Computed values

## K2LiScCl6 (I4/m)
hybrid DFT (HSE06) results
length of lattice vector a: 7.002 Å
c lattice constant: 10.29 Å
calculated density: 2.256 g cm⁻³
nearest-neighbor distance averaged over all atoms: 2.647 Å
shortest interatomic distance: 2.485 Å

## ScPd7As2 (I4/mmm)
DFT (r2SCAN) results
length of lattice vector a: 4.029 Å
c lattice constant: 20.09 Å
calculated density: 9.568 g cm⁻³
nearest-neighbor distance averaged over all atoms: 2.572 Å
shortest interatomic distance: 2.491 Å

## Zr2Si (I4/mcm), Ti substituting for Si, 1 in 8
DFT (r2SCAN) results
length of lattice vector a: 6.626 Å
c lattice constant: 5.378 Å
⟨d_NN⟩ (dopant site, 10-fold coordination): 2.844 Å
volumetric strain based on volume per atom: 1.411 %

## BaCaCu2Si2 (P-3m1), Bi_Si, sublattice concentration 1/8
DFT (r2SCAN) results
length of lattice vector a: 4.151 Å
c lattice constant: 9.358 Å
⟨d_NN⟩ (dopant site, 3-fold coordination): 2.621 Å
volumetric strain based on volume per atom: 3.263 %

## Y5ScN6 (C2/m), Hf_Y (site 3 of 3), sublattice concentration 1/15
DFT (r2SCAN) results
length of lattice vector a: 5.889 Å
unit-cell edge length b: 10.20 Å
c lattice constant: 5.892 Å
⟨d_NN⟩ (dopant site, 6-fold coordination): 2.291 Å
volumetric strain based on volume per atom: -1.686 %

## HfGeO4 (P-42_1m), Ga_Ge, sublattice concentration 1/4
DFT (r2SCAN) results
length of lattice vector a: 4.647 Å
c lattice constant: 6.146 Å
⟨d_NN⟩ (dopant site, 6-fold coordination): 1.992 Å
volumetric strain based on volume per atom: 1.415 %

## Mg3Pd2AuGa3 (P-62m), Mn_Mg, sublattice concentration 1/9
DFT (r2SCAN) results
length of lattice vector a: 7.362 Å
c lattice constant: 3.186 Å
⟨d_NN⟩ (dopant site, 13-fold coordination): 2.909 Å
volumetric strain based on volume per atom: -0.754 %

## SrRuIrO6 (P312)
DFT (r2SCAN) results
remark: doubtful
length of lattice vector a: 5.289 Å
c lattice constant: 5.159 Å
calculated density: 6.336 g cm⁻³
nearest-neighbor distance averaged over all atoms: 2.006 Å
mean separation ⟨d⟩ between strontium and its 6 closest neighbors: 2.548 Å